First-principles data

| formula | space group | system | lab value | method | remark | result |
|---|---|---|---|---|---|---|
| tetragonal PTO | - | - | - | PBEsol | - | lowest optical phonon at the zone centre (negative if imaginary) 89.37 cm⁻¹ |
| W2MoS5Se | - | sheet | - | r²SCAN+rVV10 | doubtful | ionization potential 6.04 eV |
| WMo3S8 | Imm2 | - | - | optB88-vdW | - | formation energy -1.07 eV/atom |
| TaNbO5 | P21/m | biaxial ε_∥ = -0.8%, (001) plane | - | PBEsol | - | hole mass (harmonic mean over directions) 2.438 m_e |
| ordered Cd0.5Zn0.5F2 | - | 2D sheet, uniaxial ε = +2.4% along the shortest lattice translation | - | PBEsol | doubtful | hole mass (harmonic mean over directions) 2.991 m_e |
| MgCr2Se4 | Fd-3m | pressurized to 5 GPa | - | HSE06 | - | calculated band gap 1.54 eV |
| Pb3ZrTi2O9 | Pmm2 | - | - | r2SCAN | - | calculated band gap 2.57 eV |
| PbSn4Se5 | I4/mmm | - | - | LDA | doubtful: it includes the strain energy of another functional's geometry | formation energy -0.45 eV/atom |
| RbNaMnO3 | Cmcm | - | - | PBE+U | - | lattice constant a 5.893 Å; lattice constant b 10.90 Å; lattice constant c 5.568 Å |
| R8 silicon | R-3 | - | Si (Fd-3m): highest zone-centre phonon = 520 cm⁻¹ (Raman scattering) | SCC-DFTB (tight binding) | without LO-TO splitting | highest zone-center phonon 484 cm-1 |
| ordered Hf0.25Ti0.75N | C2/m | biaxial ε_∥ = +4.5%, (001) plane | - | r2SCAN | - | calculated band gap 0.00 eV |
| AgIn4 | I4/mmm | cell parameters taken from CuIn4 | - | r²SCAN+rVV10 | - | density of states within about 0.2 eV of the Fermi level 0.395 states/eV per atom |
| trigonal selenium | - | - | - | PET-MAD-S 1.6+D3(BJ) (machine-learned potential) | - | lowest optical phonon at the zone centre (negative if imaginary) 93.98 cm⁻¹ |
| V2Mo2O11 | R-3m | - | - | MACE-MPA-0+D3(BJ) (machine-learned potential) | - | elastic constant C44 18.08 GPa; Poisson's ratio (Hill average) 0.245 |
| Co2NiSi6 | P-3m1 | - | - | r2SCAN | doubtful: it includes the strain energy of another functional's geometry | formation energy -0.43 eV/atom |
| bcc iron | - | - | C12 = 141 GPa (α, bcc, single crystal, 298 K), C44 = 116.5 GPa (bcc, single crystal, 298 K), ordered moment = 2.175 μB (α, for Fe, 300 K, spin moment), Poisson's ratio = 0.293 (293 K, soft), longitudinal speed of sound = 5.96 km/s (bulk (plate) velocity), transverse speed of sound = 3220 m/s | r2SCAN | - | elastic constant C12 156.4 GPa; elastic constant C44 103.4 GPa; largest spin moment on one atom 2.806 μB; Poisson's ratio (Hill average) 0.332; longitudinal speed of sound in a polycrystal 5.881 km/s; transverse speed of sound in a polycrystal 2.949 km/s |
| CdZn2SSe2 | Cm | - | - | HSE06@PBE | - | calculated band gap 1.87 eV |
| Zr2N2O | I4/mmm | pressurized to 4.5 GPa | - | HSE06@PBE | - | calculated smallest direct gap 3.343 eV |
| ZnSiPSb | R3m | - | - | PET-MAD-S 1.6 (machine-learned potential) | - | lowest optical phonon at the zone centre (negative if imaginary) 65.14 cm⁻¹ |
| Ge5SnN8 | Pm | -0.5% biaxial strain in the (100) plane | - | PBEsol | - | calculated band gap 1.32 eV |
| Fe2Pb | P63/mmc | - | - | PBEsol | - | volume 15.2 Å³/atom |
| Ag3Cu3Sn2 | Pm | biaxial ε_∥ = -2%, (100) plane | - | PBE | - | lattice constant a 5.359 Å; lattice constant b 4.506 Å; lattice constant c 5.614 Å; density 9.209 g/cm³; mean distance to the nearest neighbour 2.755 Å; shortest distance from Sn to its first shell of neighbours 2.745 Å |
| Pd3In4 | I4/mmm | - | - | PBEsol | - | density of states within about 0.2 eV of the Fermi level 0.258 states/eV per atom |
| Co5Pd | Cm | magnetic ordering: ferromagnetic | - | LDA | - | density of states within about 0.2 eV of the Fermi level 0.895 states/eV per atom; spin polarisation near the Fermi level -65.01 %; largest spin moment on one atom 1.651 μB |
| InGa2PAs2 | Imm2 | biaxial ε_∥ = -3%, (001) plane | - | LDA | - | electron effective mass 0.04 m_e |
| ThCo2Ge2 | P4/nmm | NSP calculation | - | LDA | - | density of states within about 0.2 eV of the Fermi level 0.915 states/eV per atom; energy relative to the ferromagnetic start 0.03 meV per Co atom |
| cubic antiperovskite Sr3NSb | - | - | - | r2SCAN | without LO-TO splitting | highest zone-center phonon 250 cm-1 |
| Sr3Zr3In2N2 | P-4m2 | biaxial ε_∥ = -2.4%, (001) plane | - | PBE | - | density of states within about 0.2 eV of the Fermi level 0.520 states/eV per atom |
| AgCu4Al5 | C2/m | - | - | r2SCAN | - | density of states within about 0.2 eV of the Fermi level 0.206 states/eV per atom |
| ordered NiSi0.25Ge0.75 | Pmn21 | - | - | PBEsol | - | formation energy -0.42 eV/atom |
| HfSe2 (hafnium diselenide) | - | 2D sheet | - | PET-OMat-S+D3(BJ) (machine-learned potential) | without LO-TO splitting | highest zone-center phonon 222 cm-1 |
| LaTiNO2 | I212121 | - | - | PBE | - | volume 12.5 Å³/atom |